compound & space group & theory & lowest ω_opt(Γ) (< 0 if imaginary) [cm^-1] \\
\hline
In₆P₅As & No. 6 & GFN1-xTB (tight binding) & 32.18 \\